Calculated properties

Q: What does r2SCAN+rVV10 with HSE06 band edges give for a bilayer with PtSeS on top of WSSe?
A: The CBO (PtSeS − WSSe) is -1.19 eV.

Task: estimate the r2SCAN+rVV10 with HSE06 band edges result for a bilayer with SiH on top of In2Se3-tet.
Answer: CBO (SiH − In$_2$Se$_3$-tet) 1.37 eV

Task: estimate the r2SCAN+rVV10 with HSE06 band edges result for a bilayer with WSTe on top of Mo$_x$W$_{1-x}$Te$_2$ (x = 0.5).
Answer: CBO (WSTe − Mo$_{0.5}$W$_{0.5}$Te$_2$) 0.623 eV

Q: What does r2SCAN+rVV10 with HSE06 band edges give for a bilayer with SnSe$_2$ on top of MgAl$_2$S$_4$?
A: The CBO (SnSe$_2$ − MgAl$_2$S$_4$) is -2.13 eV.

Task: estimate the r2SCAN+rVV10 with HSE06 band edges result for a bilayer with MgAl$_2$S$_4$ on top of ZrS$_2$.
Answer: CBO (MgAl$_2$S$_4$ − ZrS$_2$) 2.08 eV

Q: What does r2SCAN+rVV10 with HSE06 band edges give for a bilayer with WSe$_2$ on top of MoSSe?
A: The CBO (WSe$_2$ − MoSSe) is 0.122 eV.

Task: estimate the r2SCAN+rVV10 with HSE06 band edges result for MoSeS on PtS2.
Answer: CBO (MoSeS − PtS$_2$) -0.0894 eV

Q: What does r2SCAN+rVV10 with HSE06 band edges give for a bilayer with ZrSeS on top of PdS$_2$?
A: The CBO (ZrSeS − PdS$_2$) is -0.805 eV.

Q: What does r2SCAN+rVV10 with HSE06 band edges give for a bilayer with WTeS on top of PdSe$_2$?
A: The CBO (WTeS − PdSe$_2$) is -0.656 eV.

Q: What does r2SCAN+rVV10 with HSE06 band edges give for a bilayer with BiOBr on top of MoO$_3$?
A: The CBO (BiOBr − MoO$_3$) is 1.73 eV.